compound; space group; system; theory; result; experiment
SnGeSi2O8; P2/m; +3% uniaxial strain along [010]; PBE; "lattice constant a 4.395 Å; lattice constant b 2.976 Å; lattice constant c 8.838 Å; density 5.395 g/cm³; mean distance to the nearest neighbour 1.842 Å; shortest distance from Sn to its first shell of neighbours 2.030 Å"; -
orthorhombic ordered Ge0.375Si0.625; Amm2; -; GFN1-xTB (tight binding); lowest optical phonon at the zone centre (negative if imaginary) 66.07 cm⁻¹; -
cubic perovskite BaMoO3; Pm-3m; +1% biaxial strain in the (110) plane; PBEsol; "density 7.159 g/cm³; mean distance to the nearest neighbour 2.171 Å; shortest distance from Mo to its first shell of neighbours 2.007 Å; longest distance from Mo to its first shell of neighbours 2.026 Å; strain normal to the (110) plane -0.898 %"; unstrained BaMoO3 (perovskite type, Pm-3m): density = 7.079 g/cm³ (X-ray cell volume)
GeSi5N8; I-4; -; PBEsol; volume 9.9 Å³/atom; -